First-principles data

LiBaVF6 (C2) was studied in r2SCAN+U, where its shortest V–F distance equals 1.93 Å, its shortest Li–F distance equals 2.02 Å and its shortest Ba–F distance equals 2.59 Å.
O2 Rb1 Tb1 (R-3m, no. 166) was studied in r2SCAN meta-GGA, where its shortest Tb–O distance equals 2.33 Å and its shortest Rb–O distance equals 2.92 Å.
Within r2SCAN+U, Ag1 Cr2 Fe1 O8 (P-3m1, no. 164) is found to have a shortest Cr–O distance of 1.58 Å, a shortest Fe–O distance of 1.99 Å and a shortest Ag–O distance of 2.51 Å.
Ni2InSn2 (Pmmn) was studied in r2SCAN meta-GGA, where its shortest Ni–Sn distance equals 2.64 Å and its shortest Ni–In distance equals 2.70 Å.